DFT results

- TaNb3Co8 in P-4m2, no. 115, under biaxial strain of -2% in the (001) plane: LDA V/N 11.7 A^3/atom
- SnI4 in P-43m, no. 215: r²SCAN+D3(BJ) bulk modulus B0 5 GPa; vs experiment: SnI4 (Pa-3): bulk modulus 7.9 GPa (298 K, isothermal)
- CoPtAl2 in P4/mmm, no. 123: BLYP net spin moment 0.18 μB/atom
- hexagonal Na3Sb, biaxially strained by +1.5% in the (0001) plane, cell otherwise fixed: PET-OMAD-S (machine-learned potential) min. optical phonon freq. at Γ (imag. as negative) 43.73 cm⁻¹